Computed values

According to one-shot HSE06 on r2SCAN+rVV10 orbitals and geometries, bulk layered hexagonal (P63/mmc) GaN (remark: not checked against measurements) has a formation energy E_f with respect to bulk wurtzite (P63mc) of 494.8 meV per cation.